Within HSE, Al1 Ga2 In1 S4 Se2 (P1, #1) (+2.4% [010] uniaxial strain, lateral dimensions fixed) is found to have a calculated direct band gap of 1.786 eV, an E_strained − E_unstrained of 2.332 meV per atom and an axial stress under uniaxial loading (tensile positive) of 1.238 GPa. TiNi2 intermetallic (Fd-3m, #227) (-1.6% strain applied along the [001] axis) was studied in DFT-LDA, where its density of electronic states g(E) within roughly 0.2 eV on either side of the Fermi level equals 1.323 states/eV per atom, its E_strained − E_unstrained equals 2.021 meV per atom and its axial stress under uniaxial loading (tensile positive) equals -3.502 GPa. ordered ZnS0.75Te0.25 (R3m, #160) (-1.5% strain applied along the [0001] axis) was studied in vdW-DF3-opt2, where its V/N equals 21.4 Å^3/atom. Within GGA-PBEsol, C54-TiSi2 is found to have a density of electronic states g(E) within roughly 0.2 eV on either side of the Fermi level of 0.366 states/eV per atom. Measurements on YZn (Pm-3m) at ambient pressure find a bulk modulus of 62 GPa. Within PET-OMAD-S (machine-learned potential), B2 YZn (under 2 GPa) is found to have a bulk modulus B0 of 67 GPa. Within r²SCAN, EuMn2Sb2 (P-3m1) (remark: not the ground state; doubtful) is found to have a wavenumber of the lowest-lying optical phonon at the Brillouin zone centre (negative if imaginary) of 65.76 cm-1. Ti2PdIn (P4/mmm) was studied in WC, where its density of electronic states g(E) within roughly 0.2 eV on either side of the Fermi level equals 1.068 states/eV per atom and its average Fermi velocity equals 3.454 10⁵ m/s. calcium lanthanum tantalum oxide (Ca2LaTaO6) (R-3, #148) was studied in r²SCAN, where its effective mass of electrons equals 0.78 m_e.